Calculated properties

Formula & System & Functional & Remark & Built-in voltage V$_{bi}$ (top minus bottom electron barrier, D = 0) [V] \\
\hline
(001)-oriented polar orthorhombic Hf$_{0.5}$Zr$_{0.5}$O$_2$ (space group Pca2_1) between short-circuited (110)-oriented molybdenum electrodes & 8 cation planes thick, ordered alloy, bcc Mo strained to fit the film, abrupt single-domain model, polarization counted from cubic fluorite, with Ti in place of all the outermost cations at its top interface & PBEsol on r2SCAN+rVV10 geometries & not checked against measurements; such voltages were far off in lab checks, mostly with the wrong sign & 0.00 \\